{"compound": "TaIrCo₄", "space_group": "F4̄3m, cubic", "system": "Zn_Co, on 1 of 16 sublattice sites", "method": "HSE", "remark": "doubtful: the cells may be in different spin or electronic states, so their differences needn't come from the stated change", "density of states within about 0.4 eV of the Fermi energy [states/eV per atom]": 0.316, "spin polarization ratio near the Fermi energy [%]": -57.55}